Compound; Space group; Case; Functional; Result
Sc2C; #164; at p = 16 GPa; MN15-L; "optical reflectivity at a wavelength of 589 nm 35.60 %; refractive index at a wavelength of 589 nm 2.667; optical constant k at λ = 589 nm 1.766; refractive index at a wavelength of 193 nm 1.605; optical constant k at λ = 193 nm 1.418"
Sn3Si2; #166; at p = 0.5 GPa; optPBE-vdW; D(E) averaged from about 0.2 eV below to about 0.2 eV above E_F 0.057 states/eV per atom
SrCuZnAs2; #5; -; r²SCAN; E_form -0.65 eV atom⁻¹
Ca2MgCu4Ga3; #115; -; PBEsol; D(E) averaged from about 0.2 eV below to about 0.2 eV above E_F 0.451 states/eV per atom
Ti4RuRh; P4/mmm; -; r²SCAN; mean atomic volume 15.2 Å^3/atom
MoF6; #62; under uniaxial strain of +0.75% in the [001] direction; r2SCAN+D3(BJ); computed direct band gap 4.420 eV
Mg2In3; R-3m; -; SevenNet-0 (machine-learned potential); "arithmetic mean of the Voigt and Reuss shear moduli 5.63 GPa; polycrystalline Young's modulus (Hill) 16.11 GPa; C11 44.24 GPa; C12 36.71 GPa; C13 33.75 GPa; C33 52.89 GPa"
SbAlO3; #8; -; r²SCAN; E_form -2.31 eV atom⁻¹
NbMnRuGa; #216; under biaxial strain of -4.5% in the (001) plane; PBEsol; "D(E) averaged from about 0.2 eV below to about 0.2 eV above E_F 0.857 states/eV per atom; mean Fermi velocity ⟨v_F⟩ 2.239 10⁵ m/s; spin polarisation near the Fermi level -67.80 %; max. atomic spin moment m_s 0.876 μB; MAE (positive for easy axis) 0.003 meV per atom; K_u 0.035 MJ/m³"
Mg2FeIr4Ge3; P-4m2; -; r²SCAN; net magnetization 0.35 μB/atom
HfRh5; #65; -; r²SCAN; mean atomic volume 14.6 Å^3/atom
Ag2SnSe2Te; #36; at p = 0.5 GPa; PBEsol; mean atomic volume 28.3 Å^3/atom
CrAs2; #194; -; r²SCAN; "arithmetic mean of the Voigt and Reuss shear moduli 48.81 GPa; polycrystalline Young's modulus (Hill) 127.2 GPa; C11 135.6 GPa; C12 84.94 GPa; C13 60.90 GPa; C33 325.9 GPa"
MnBi2FeO6; #148; -; vdW-DF-C09; "D(E) averaged from about 0.2 eV below to about 0.2 eV above E_F 0.364 states/eV per atom; spin polarisation near the Fermi level -95.46 %; max. atomic spin moment m_s 3.450 μB"
Y2OS2; #129; with the lattice vectors of Bi2OS2; TASK; computed energy band gap 1.08 eV
TiVAl; #107; with the lattice vectors of CoVAl; TM; "D(E) averaged from about 0.2 eV below to about 0.2 eV above E_F 1.207 states/eV per atom; mean Fermi velocity ⟨v_F⟩ 2.043 10⁵ m/s; spin polarisation near the Fermi level 32.01 %; max. atomic spin moment m_s 0.400 μB"